Relaxed structures from a DFT study of interstitial C near the interface of SiO2 on the polar faces of 4H-SiC (model 3)

They can include metastable forms and reference structures, such as a clean host or a free molecule. Learned potentials proposed many of the starting structures, and made any amorphous part.

A periodic cell (C92H8O62Si119, charge -2), relaxed in r2SCAN:
281
Lattice="11.0972 0 0 -0.4268 11.089 0 -0.2774 0.1456 26.3739" pbc="T T T"
C 4.125 4.511 0.58
C 3.263 7.499 0.573
C 0.031 0.065 0.736
C 8.02 0.802 0.671
C 5.024 1.54 0.68
C 1.952 2.197 0.731
C 10.122 3.024 0.713
C 7.138 3.783 0.667
C 1.149 5.232 0.723
C 6.307 6.724 0.739
C 5.501 9.66 0.666
C 9.293 5.978 0.785
C 0.324 8.185 0.772
C 8.497 9.003 0.81
C 2.409 10.423 0.828
Si 3.71 2.768 1.214
Si 2.861 5.751 1.246
Si 9.763 1.276 1.265
Si 6.73 2.045 1.299
Si 0.719 3.51 1.32
Si 8.846 4.255 1.318
Si 5.848 4.997 1.291
Si 8.023 7.218 1.328
Si 5.004 7.953 1.287
Si 4.182 10.899 1.272
Si -0.11 6.468 1.356
Si 2.02 8.67 1.362
Si 10.22 9.457 1.393
Si 7.162 10.198 1.369
Si 1.619 0.558 1.606
C 3.713 2.773 3.141
C 9.721 1.286 3.183
C 6.717 2.035 3.182
C 0.738 3.509 3.209
C 8.847 4.246 3.203
C 5.851 4.991 3.175
C 2.877 5.739 3.156
C -0.104 6.467 3.234
C 8.008 7.226 3.21
C 5.001 7.949 3.179
C 2.031 8.673 3.242
C 7.154 10.173 3.231
C 4.16 10.898 3.18
C 10.168 9.433 3.264
C 1.606 0.554 3.39
Si 6.29 0.311 3.838
Si 8.43 2.519 3.828
Si 5.426 3.267 3.808
Si 2.449 4.01 3.816
Si 7.567 5.484 3.829
Si 4.574 6.222 3.821
Si 6.715 8.438 3.84
Si 3.734 9.176 3.848
Si 3.335 1.06 3.871
Si 0.302 1.803 3.893
Si 10.557 4.745 3.853
Si 1.602 6.95 3.862
Si 9.717 7.702 3.869
Si 0.76 9.894 3.929
Si 8.871 10.662 3.861
C 6.29 0.304 5.72
C 3.321 1.054 5.748
C 8.426 2.518 5.718
C 5.43 3.264 5.7
C 2.45 4.006 5.714
C 10.559 4.744 5.74
C 7.566 5.479 5.717
C 4.576 6.219 5.712
C 1.6 6.952 5.749
C 6.713 8.429 5.725
C 3.732 9.176 5.735
C 8.862 10.654 5.742
C 0.311 1.795 5.764
C 9.709 7.697 5.751
C 0.756 9.905 5.791
Si 6.712 2.033 6.344
Si 1.603 0.559 6.389
Si 9.704 1.293 6.375
Si 3.731 2.782 6.364
Si 0.745 3.519 6.382
Si 8.85 4.247 6.358
Si 5.855 4.987 6.35
Si 2.878 5.723 6.375
Si -0.109 6.466 6.39
Si 7.997 7.199 6.369
Si 5.005 7.936 6.365
Si 2.032 8.671 6.399
Si 10.138 9.418 6.394
Si 7.146 10.155 6.354
Si 4.161 10.899 6.369
C 9.707 1.289 8.237
C 6.706 2.031 8.214
C 3.72 2.78 8.236
C 8.854 4.249 8.229
C 5.852 4.985 8.227
C 8.003 7.196 8.243
C 5 7.928 8.241
C 7.144 10.145 8.22
C 4.149 10.891 8.236
C 1.596 0.557 8.265
C 0.745 3.517 8.26
C 2.874 5.723 8.257
C -0.107 6.47 8.273
C 2.024 8.67 8.276
C 10.142 9.419 8.262
Si 7.994 0.789 8.84
Si 10.981 0.056 8.904
Si 4.989 1.538 8.859
Si 2.024 2.285 8.908
Si 10.126 3.015 8.889
Si 7.145 3.763 8.86
Si 4.149 4.493 8.906
Si 1.171 5.239 8.918
Si 9.283 5.964 8.908
Si 6.294 6.705 8.883
Si 3.296 7.437 8.922
Si 0.316 8.192 8.938
Si 8.439 8.922 8.886
Si 5.433 9.654 8.863
Si 2.441 10.398 8.898
C 7.987 0.781 10.689
C 4.971 1.529 10.723
C 7.144 3.76 10.72
C 5.429 9.645 10.728
C 10.977 0.059 10.789
C 2.02 2.286 10.798
C 10.118 3.01 10.76
C 4.145 4.492 10.793
C 1.166 5.241 10.806
C 9.294 5.957 10.793
C 6.299 6.704 10.752
C 3.286 7.43 10.822
C 0.32 8.199 10.846
C 8.454 8.918 10.752
C 2.429 10.393 10.775
Si 6.7 2.025 11.276
Si 7.156 10.141 11.324
Si 1.587 0.553 11.413
Si 9.663 1.286 11.381
Si 0.716 3.517 11.41
Si 8.828 4.236 11.447
Si 5.883 4.98 11.412
Si 8.012 7.187 11.418
Si 5.015 7.918 11.394
Si 4.146 10.879 11.351
Si 3.736 2.774 11.451
Si 2.864 5.699 11.488
Si -0.111 6.468 11.472
Si 2.032 8.686 11.49
Si 10.132 9.437 11.486
C 6.678 1.999 13.068
C 9.634 1.271 13.248
C 5.875 4.972 13.241
C 7.147 10.131 13.152
C 4.144 10.861 13.202
C 1.589 0.578 13.29
C 0.69 3.521 13.28
C 8.823 4.214 13.311
C 8.029 7.213 13.252
C 5.023 7.892 13.255
C 3.746 2.765 13.387
C 2.855 5.677 13.44
C -0.095 6.477 13.374
C 2.061 8.704 13.424
C 10.151 9.466 13.437
Si 6.287 0.286 13.693
Si 0.221 1.788 13.802
Si 6.751 8.412 13.802
Si 3.343 1.01 13.867
Si 8.302 2.479 13.889
Si 5.556 3.257 13.899
Si 10.483 4.748 13.93
Si 4.637 6.154 13.902
Si 8.765 10.672 13.944
Si 2.37 3.905 14.024
Si 1.616 6.976 14.038
Si 9.676 7.703 13.971
Si 3.844 9.159 13.967
Si 0.787 9.984 14.039
Si 7.562 5.497 14.148
O 6.293 0.136 15.284
O 0.065 1.865 15.417
O 6.726 8.427 15.419
O 3.404 0.844 15.495
O 4.748 6.063 15.521
H 9.637 7.662 15.453
O 8.469 10.806 15.542
C 7.48 2.222 15.591
C 6.286 2.878 15.612
O 10.403 4.872 15.573
O 4.18 9.155 15.594
O 2.055 3.603 15.664
O 1.697 7.134 15.688
O 1.014 10.223 15.689
Si 7.596 0.394 16.37
Si 0.996 2.619 16.494
H 5.605 2.737 16.454
Si 5.624 9.016 16.46
Si 2.404 0.148 16.554
Si 4.801 6.27 17.105
Si 10.611 4.878 17.161
O 1.688 1.411 17.303
Si 1.89 6.786 17.255
O 6.346 10.203 17.28
O 0.016 3.382 17.535
O 5.334 7.749 17.482
O 3.283 6.091 17.614
O 0.738 5.775 17.664
O 8.321 0.951 17.769
O 2.743 10.543 17.792
O 5.585 5.073 17.856
O 9.413 5.52 18.055
O 1.749 7.973 18.353
O 7.063 3.177 18.837
Si 7.745 1.71 19.01
Si 5.813 4.147 19.143
Si 2.628 10.563 19.4
Si 9.655 6.286 19.474
O 10.526 7.669 19.497
O 4.548 3.213 19.588
Si 0.924 8.278 19.71
O 6.637 0.781 19.782
O 3.877 9.645 19.913
O 1.206 9.883 19.877
O 3.136 0.979 20.022
O 9.027 1.933 19.984
O 8.205 6.72 20.02
O 6.106 5.155 20.394
O 10.377 5.162 20.426
O 5.886 7.847 20.562
Si 3.913 2.227 20.711
Si 6.815 6.545 20.804
Si 4.818 8.971 21.039
O 1.412 7.643 21.14
Si 6.319 0.659 21.354
Si 9.038 1.833 21.566
O 5.039 1.587 21.694
O 2.961 3.105 21.686
O 5.621 10.197 21.762
Si 10.388 4.563 21.919
O 10.12 0.739 22.065
O 7.603 1.293 22.127
O 9.421 3.286 22.148
O 2.868 5.746 22.091
O 3.835 8.205 22.071
Si 2.507 7.319 22.28
O 7.178 6.399 22.39
O 0.757 4.2 22.459
Si 2.362 4.292 22.589
O 9.763 5.71 22.861
O 8.717 9.66 23.256
Si 8.317 6.035 23.461
Si 9.491 11.074 23.463
O 2.018 7.619 23.842
O -0.134 10.992 24.123
O 2.776 4.192 24.173
O 8.634 7.312 24.383
Si 8.026 8.775 24.423
O 9.038 0.843 24.508
O 7.864 4.893 24.49
O 6.42 8.643 24.5
O 5.341 4.223 24.589
O 7.131 2.443 24.676
O 4.082 6.445 24.75
O 3.935 9.152 24.69
O 5.949 11.128 24.666
Si 3.157 7.76 25.04
Si 3.951 4.857 25.088
Si 7.586 1.006 25.199
Si 6.801 3.909 25.189
Si 5.367 9.701 25.186
Si 0.815 0.398 25.558
O 1.352 1.975 25.683
O 8.495 9.492 25.786
O 1.743 10.56 25.777
H 4.757 1.667 25.955
H 9.873 3.195 25.989
H 0.815 5.373 25.998
H 6.046 6.87 26.018
H 0.045 8.34 26.048
H 9.054 6.132 26.072

A periodic cell (C92H8O62Si119, charge -2), relaxed in r2SCAN:
281
Lattice="11.0972 0 0 -0.4268 11.089 0 -0.2774 0.1456 26.3739" pbc="T T T"
C 4.121 4.505 0.597
C 3.274 7.492 0.575
C 0.038 0.059 0.733
C 8.031 0.798 0.661
C 5.028 1.532 0.685
C 1.959 2.191 0.738
C 10.129 3.019 0.713
C 7.131 3.772 0.666
C 1.155 5.227 0.729
C 6.313 6.716 0.744
C 5.51 9.653 0.663
C 9.298 5.973 0.774
C 0.333 8.179 0.775
C 8.511 8.992 0.805
C 2.416 10.416 0.826
Si 3.715 2.759 1.227
Si 9.772 1.271 1.266
Si 6.736 2.034 1.304
Si 0.726 3.504 1.325
Si 8.848 4.249 1.31
Si 5.848 4.99 1.298
Si 2.865 5.747 1.259
Si 8.03 7.21 1.33
Si 5.013 7.948 1.291
Si 4.189 10.891 1.274
Si -0.104 6.462 1.356
Si 2.03 8.663 1.364
Si 10.23 9.452 1.396
Si 7.175 10.192 1.361
Si 1.626 0.55 1.608
C 3.724 2.764 3.15
C 9.731 1.28 3.184
C 6.728 2.026 3.186
C 0.749 3.502 3.213
C 8.855 4.24 3.199
C 5.86 4.985 3.181
C 2.886 5.734 3.165
C -0.096 6.462 3.235
C 8.018 7.22 3.211
C 5.011 7.945 3.183
C 2.042 8.669 3.245
C 7.167 10.167 3.226
C 4.171 10.891 3.183
C 10.179 9.429 3.267
C 1.617 0.546 3.394
Si 6.302 0.301 3.843
Si 8.441 2.513 3.831
Si 5.438 3.26 3.815
Si 2.461 4.003 3.823
Si 7.578 5.478 3.831
Si 4.586 6.219 3.827
Si 6.726 8.434 3.842
Si 3.347 1.051 3.879
Si 0.313 1.796 3.899
Si 10.566 4.739 3.854
Si 1.611 6.947 3.866
Si 9.727 7.698 3.871
Si 3.745 9.172 3.856
Si 0.77 9.889 3.937
Si 8.882 10.655 3.866
C 6.305 0.295 5.729
C 8.44 2.512 5.721
C 5.445 3.257 5.706
C 2.467 3.999 5.719
C 10.575 4.738 5.74
C 7.581 5.476 5.72
C 4.592 6.217 5.717
C 6.726 8.426 5.727
C 3.745 9.175 5.745
C 8.873 10.647 5.748
C 3.335 1.046 5.757
C 0.325 1.787 5.77
C 1.614 6.95 5.751
C 9.723 7.694 5.752
C 0.766 9.9 5.801
Si 1.618 0.553 6.401
Si 9.717 1.284 6.383
Si 6.726 2.025 6.351
Si 3.747 2.772 6.373
Si 0.762 3.513 6.384
Si 8.866 4.243 6.358
Si 5.871 4.983 6.354
Si 2.892 5.72 6.374
Si -0.094 6.463 6.389
Si 8.013 7.199 6.369
Si 5.019 7.936 6.371
Si 2.045 8.67 6.41
Si 10.147 9.412 6.407
Si 7.161 10.147 6.368
Si 4.177 10.897 6.388
C 9.72 1.276 8.245
C 6.724 2.021 8.22
C 3.742 2.768 8.246
C 8.873 4.246 8.227
C 5.87 4.98 8.232
C 8.02 7.198 8.243
C 5.014 7.931 8.249
C 7.161 10.134 8.24
C 1.616 0.552 8.277
C 0.767 3.511 8.259
C 2.889 5.721 8.252
C -0.09 6.471 8.267
C 2.042 8.673 8.287
C 10.15 9.412 8.281
C 4.171 10.894 8.261
Si 11.002 0.049 8.919
Si 8.003 0.779 8.86
Si 5.018 1.539 8.897
Si 2.046 2.279 8.925
Si 10.149 3.005 8.879
Si 7.165 3.746 8.857
Si 4.156 4.485 8.894
Si 1.185 5.237 8.912
Si 9.302 5.969 8.896
Si 6.314 6.71 8.872
Si 3.311 7.434 8.926
Si 0.334 8.192 8.946
Si 8.449 8.914 8.922
Si 5.451 9.655 8.889
Si 2.465 10.402 8.923
C 7.991 0.761 10.706
C 10.148 2.993 10.736
C 7.171 3.747 10.715
C 6.322 6.713 10.737
C 5.017 1.54 10.779
C 2.05 2.285 10.816
C 4.146 4.486 10.773
C 1.179 5.241 10.79
C 9.318 5.968 10.774
C 3.302 7.427 10.824
C 8.461 8.903 10.822
C 5.446 9.645 10.762
C 2.464 10.406 10.807
C -0.521 11.139 10.795
C 0.342 8.205 10.851
Si 5.878 4.981 11.312
Si 1.606 0.56 11.45
Si 9.671 1.271 11.386
Si 6.756 2.02 11.364
Si 0.737 3.512 11.415
Si 8.886 4.226 11.377
Si 8.029 7.156 11.446
Si 5.026 7.915 11.393
Si 7.159 10.14 11.394
Si 4.181 10.892 11.406
Si 3.763 2.779 11.491
Si 2.867 5.692 11.481
Si -0.082 6.473 11.465
Si 2.054 8.695 11.496
Si 10.159 9.441 11.512
C 5.854 4.994 13.108
C 9.6 1.255 13.185
C 6.773 2.003 13.184
C 8.917 4.252 13.2
C 1.621 0.588 13.328
C 0.705 3.516 13.257
C 5.028 7.88 13.258
C 7.144 10.107 13.257
C 4.199 10.881 13.279
C 3.792 2.786 13.446
C 2.856 5.667 13.429
C -0.054 6.494 13.367
C 8.029 7.116 13.354
C 2.086 8.72 13.423
C 10.168 9.456 13.462
Si 6.337 0.338 13.788
Si 0.166 1.755 13.829
Si 6.748 8.356 13.836
Si 3.367 1.031 13.918
Si 5.665 3.317 13.932
Si 10.535 4.76 13.904
Si 7.524 5.259 13.919
Si 4.623 6.132 13.85
Si 1.65 6.993 14.024
Si 9.721 7.688 13.999
Si 3.856 9.162 13.961
Si 8.81 10.695 13.974
Si 8.412 2.641 14.097
Si 2.35 3.88 14.057
Si 0.808 10.003 14.071
C 7.061 3.84 15.147
O 6.409 0.495 15.417
O 3.445 0.844 15.54
C 10.673 1.848 15.506
O 9.306 2.384 15.516
O 10.316 4.977 15.541
O 4.78 5.964 15.474
H 9.708 7.668 15.482
O 6.686 8.214 15.463
O 4.214 9.12 15.601
O 8.418 10.592 15.605
O 1.979 3.574 15.664
O 1.762 7.182 15.672
O 1.068 10.202 15.717
H 7.133 3.781 16.226
Si 7.11 11.056 16.441
Si 0.794 2.622 16.508
Si 5.542 8.719 16.487
Si 2.384 0.203 16.575
Si 10.526 4.949 17.131
Si 4.669 6.041 17.064
Si 1.85 6.796 17.236
O 1.655 1.464 17.277
O 6.304 9.9 17.293
O 7.872 1.118 17.505
O 3.141 5.884 17.524
O 5.194 7.514 17.518
O 0.043 3.549 17.638
O 0.538 6.004 17.6
O 5.467 4.855 17.801
O 2.728 10.598 17.82
O 9.299 5.556 18.038
O 1.86 7.926 18.414
Si 7.58 1.651 18.955
O 7.033 3.172 19.006
Si 5.735 4.115 19.197
Si 9.642 6.335 19.434
O 10.517 7.721 19.45
Si 2.59 10.578 19.418
O 6.498 0.703 19.732
O 4.486 3.206 19.688
Si 0.932 8.269 19.704
O 8.974 1.595 19.79
O 3.839 9.659 19.936
O 1.173 9.877 19.861
O 8.206 6.755 20.041
O 3.078 0.97 20.094
O 6.028 5.244 20.323
O 10.424 5.241 20.371
O 5.886 7.906 20.509
Si 3.858 2.203 20.795
Si 6.788 6.592 20.773
Si 4.783 8.965 21.041
O 1.379 7.653 21.159
Si 6.273 0.624 21.338
Si 9.045 1.708 21.384
O 5.023 1.565 21.734
O 2.918 3.06 21.79
O 9.415 3.21 21.805
Si 10.35 4.523 21.806
O 5.581 10.178 21.79
O 10.131 0.69 22.008
O 7.609 1.25 22.015
O 2.798 5.714 22.093
O 3.832 8.14 22.052
Si 2.479 7.295 22.284
O 0.685 4.169 22.446
O 7.097 6.42 22.366
Si 2.285 4.276 22.629
O 9.629 5.559 22.799
O 8.738 9.656 23.246
Si 8.238 6.018 23.423
Si 9.503 11.076 23.437
O 2.025 7.607 23.852
O -0.124 11.023 24.106
O 2.684 4.221 24.219
O 8.668 7.297 24.3
Si 8.059 8.759 24.411
O 9.039 0.842 24.471
O 7.727 4.949 24.495
O 6.453 8.635 24.512
O 5.26 4.113 24.604
O 7.16 2.449 24.655
O 3.964 9.124 24.679
O 5.962 11.122 24.66
O 4.092 6.415 24.751
Si 3.175 7.74 25.042
Si 3.911 4.833 25.107
Si 7.597 1.007 25.186
Si 6.746 3.887 25.192
Si 5.387 9.69 25.185
Si 0.823 0.397 25.555
O 1.365 1.971 25.688
O 8.544 9.452 25.78
O 1.748 10.553 25.773
H 4.758 1.661 25.961
H 9.886 3.187 25.988
H 0.827 5.367 26.004
H 6.053 6.859 26.024
H 9.057 6.132 26.06
H 0.056 8.336 26.051

A periodic cell (C92H8O62Si119, charge +1, net moment 1 μB), relaxed in r2SCAN:
281
Lattice="11.0972 0 0 -0.4268 11.089 0 -0.2774 0.1456 26.3739" pbc="T T T"
C 4.122 4.5 0.597
C 3.27 7.489 0.583
C 0.037 0.056 0.744
C 8.028 0.792 0.668
C 5.027 1.529 0.691
C 1.957 2.187 0.744
C 10.127 3.016 0.72
C 7.134 3.769 0.668
C 1.152 5.225 0.735
C 5.505 9.649 0.669
C 9.295 5.971 0.785
C 6.309 6.713 0.752
C 0.331 8.178 0.783
C 8.506 8.986 0.814
C 2.415 10.414 0.84
Si 3.714 2.756 1.222
Si 9.769 1.266 1.263
Si 6.736 2.032 1.298
Si 0.724 3.501 1.323
Si 8.846 4.246 1.309
Si 5.848 4.985 1.292
Si 2.864 5.743 1.253
Si 8.026 7.208 1.333
Si 5.008 7.945 1.289
Si 4.188 10.888 1.273
Si -0.107 6.46 1.355
Si 2.027 8.661 1.365
Si 10.226 9.45 1.395
Si 7.17 10.188 1.36
Si 1.623 0.548 1.613
C 9.727 1.28 3.194
C 6.725 2.026 3.193
C 3.721 2.764 3.158
C 0.744 3.502 3.222
C 8.852 4.24 3.208
C 5.857 4.984 3.188
C 2.882 5.733 3.171
C -0.1 6.463 3.243
C 8.013 7.22 3.223
C 5.007 7.944 3.192
C 7.162 10.167 3.236
C 4.168 10.892 3.194
C 2.038 8.668 3.255
C 10.174 9.429 3.277
C 1.612 0.547 3.406
Si 6.299 0.303 3.838
Si 8.437 2.513 3.825
Si 5.435 3.26 3.808
Si 2.457 4.004 3.816
Si 10.562 4.74 3.847
Si 7.574 5.479 3.826
Si 4.582 6.218 3.82
Si 6.721 8.436 3.838
Si 3.343 1.052 3.874
Si 0.308 1.796 3.895
Si 1.608 6.946 3.859
Si 9.723 7.699 3.867
Si 3.741 9.172 3.85
Si 0.765 9.888 3.932
Si 8.877 10.656 3.861
C 6.299 0.3 5.739
C 8.434 2.516 5.732
C 5.441 3.26 5.717
C 2.461 4.002 5.728
C 10.568 4.743 5.748
C 7.576 5.479 5.73
C 4.586 6.22 5.725
C 6.72 8.433 5.74
C 3.329 1.049 5.767
C 0.317 1.79 5.781
C 1.61 6.953 5.758
C 9.717 7.697 5.764
C 3.74 9.177 5.753
C 0.76 9.902 5.809
C 8.867 10.652 5.76
Si 6.723 2.027 6.342
Si 8.86 4.247 6.348
Si 5.866 4.987 6.339
Si 1.609 0.554 6.388
Si 9.709 1.288 6.375
Si 3.741 2.777 6.359
Si 0.753 3.517 6.371
Si 2.886 5.724 6.363
Si -0.098 6.468 6.377
Si 8.006 7.204 6.36
Si 5.014 7.939 6.363
Si 2.041 8.672 6.398
Si 10.142 9.418 6.397
Si 7.154 10.155 6.362
Si 4.171 10.898 6.375
C 6.72 2.026 8.237
C 8.867 4.252 8.239
C 5.864 4.987 8.239
C 1.604 0.553 8.288
C 9.711 1.284 8.262
C 3.734 2.775 8.255
C 0.756 3.518 8.266
C 2.883 5.727 8.263
C -0.092 6.478 8.274
C 8.011 7.207 8.255
C 5.01 7.936 8.262
C 2.036 8.678 8.293
C 10.145 9.423 8.292
C 7.154 10.15 8.259
C 4.163 10.896 8.267
Si 7.156 3.757 8.837
Si 10.989 0.059 8.914
Si 8.002 0.791 8.864
Si 5.009 1.537 8.867
Si 2.03 2.282 8.891
Si 10.141 3.01 8.869
Si 4.154 4.497 8.876
Si 1.179 5.243 8.9
Si 9.299 5.981 8.874
Si 6.305 6.713 8.864
Si 3.304 7.442 8.914
Si 0.33 8.201 8.932
Si 8.443 8.927 8.905
Si 5.444 9.66 8.881
Si 2.458 10.404 8.91
C 7.16 3.76 10.721
C -0.115 0.067 10.826
C 7.992 0.783 10.758
C 5.002 1.538 10.772
C 2.019 2.284 10.802
C 10.138 3.002 10.757
C 4.148 4.496 10.788
C 1.174 5.245 10.804
C 9.316 5.987 10.767
C 6.314 6.716 10.76
C 3.295 7.436 10.832
C 8.454 8.927 10.819
C 5.441 9.651 10.774
C 2.458 10.409 10.814
C 0.337 8.218 10.856
Si 6.727 2.035 11.309
Si 8.879 4.256 11.332
Si 5.879 4.99 11.31
Si 1.6 0.554 11.427
Si 9.676 1.292 11.414
Si 3.72 2.771 11.384
Si 0.729 3.524 11.398
Si -0.085 6.49 11.45
Si 8.031 7.189 11.402
Si 5.013 7.923 11.392
Si 7.148 10.145 11.39
Si 4.173 10.886 11.399
Si 2.862 5.711 11.471
Si 2.047 8.699 11.494
Si 10.152 9.445 11.501
C 6.721 2.042 13.203
C 8.892 4.272 13.174
C 5.874 4.983 13.198
C 1.601 0.587 13.312
C 9.626 1.291 13.327
C 0.697 3.524 13.276
C 8.036 7.173 13.307
C 5.024 7.883 13.267
C 7.135 10.131 13.268
C 4.196 10.886 13.293
C 3.716 2.767 13.386
C 2.856 5.681 13.435
C -0.061 6.507 13.36
C 2.082 8.724 13.44
C 10.161 9.472 13.467
Si 5.451 3.267 13.578
Si 6.32 0.325 13.832
Si 0.245 1.797 13.833
Si 7.596 5.429 13.843
Si 6.733 8.375 13.836
Si 3.338 0.999 13.912
Si 8.39 2.629 13.899
Si 10.538 4.789 13.893
Si 4.604 6.158 13.894
Si 2.349 3.934 14.036
Si 9.726 7.705 13.998
Si 3.852 9.156 13.984
Si 8.788 10.657 13.996
Si 1.639 7.002 14.052
Si 0.808 9.996 14.074
O 6.483 0.528 15.444
O 0.082 1.865 15.441
O 3.419 0.866 15.534
C 7.545 4.599 15.504
O 10.386 4.912 15.521
O 4.816 5.932 15.488
H 9.677 7.653 15.478
O 6.707 8.22 15.455
C 7.849 3.319 15.613
O 4.235 9.117 15.612
O 8.483 10.641 15.63
O 2.057 3.612 15.659
O 1.742 7.158 15.692
O 1.03 10.25 15.714
Si 1 2.64 16.52
H 7.66 2.738 16.501
Si 5.559 8.691 16.505
Si 7.148 11.023 16.494
Si 2.411 0.172 16.607
Si 10.546 4.897 17.13
Si 4.719 6.002 17.095
O 1.698 1.445 17.334
Si 1.876 6.745 17.262
O 6.322 9.877 17.297
O -0.021 3.411 17.503
O 3.187 5.858 17.513
O 5.243 7.481 17.52
O 7.987 1.054 17.555
O 0.64 5.831 17.608
O 5.505 4.788 17.778
O 2.754 10.545 17.814
O 9.34 5.517 18.015
O 1.852 7.876 18.41
Si 7.63 1.6 19.016
O 7.053 3.106 18.956
Si 5.76 4.051 19.196
Si 9.643 6.28 19.449
O 10.531 7.655 19.419
Si 2.612 10.527 19.436
O 6.547 0.634 19.741
O 4.507 3.139 19.654
Si 0.93 8.226 19.719
O 9.017 1.602 19.837
O 1.181 9.835 19.834
O 3.861 9.608 19.925
O 8.197 6.705 20.007
O 3.089 0.931 20.072
O 6.048 5.184 20.306
O 10.415 5.165 20.356
O 5.877 7.839 20.51
Si 3.871 2.16 20.79
Si 6.795 6.537 20.781
Si 4.791 8.912 21.056
O 1.372 7.619 21.163
Si 6.292 0.568 21.356
Si 9.061 1.697 21.443
O 5.035 1.511 21.714
O 2.942 3.039 21.767
Si 10.362 4.497 21.829
O 5.598 10.122 21.792
O 9.396 3.205 21.868
O 10.149 0.675 22.039
O 7.615 1.218 22.028
O 2.794 5.688 22.094
O 3.819 8.114 22.057
Si 2.471 7.265 22.302
O 0.702 4.12 22.435
O 7.124 6.361 22.361
Si 2.302 4.242 22.628
O 9.677 5.588 22.784
O 8.73 9.64 23.257
Si 8.273 5.994 23.428
Si 9.507 11.05 23.463
O 2.01 7.593 23.859
O -0.121 10.991 24.126
O 2.709 4.186 24.212
O 8.657 7.277 24.313
Si 8.05 8.74 24.42
O 9.042 0.833 24.484
O 7.797 4.895 24.487
O 6.444 8.613 24.522
O 5.29 4.15 24.599
O 7.135 2.426 24.662
O 3.953 9.119 24.683
O 5.965 11.101 24.66
O 4.077 6.412 24.754
Si 3.164 7.736 25.044
Si 3.922 4.828 25.101
Si 7.594 0.991 25.189
Si 6.766 3.88 25.186
Si 5.381 9.676 25.185
Si 0.828 0.389 25.563
O 1.363 1.965 25.698
O 8.536 9.44 25.788
O 1.753 10.549 25.79
H 4.758 1.656 25.966
H 9.882 3.185 25.995
H 0.821 5.364 26.01
H 6.05 6.858 26.03
H 9.051 6.133 26.07
H 0.054 8.335 26.059
